First-principles data

compound, space group, case, method, density of states within about 0.4 eV of the Fermi energy [states/eV per atom]
Co2AuSe4, I41/amd, "neutral B interstitial, 28-atom cell", AM05, 0.459
RuMoNb₂, Fm3̄m, "substitutional tungsten on the molybdenum site (W_Mo), 1/8 substitution", DFT-r2SCAN, 0.456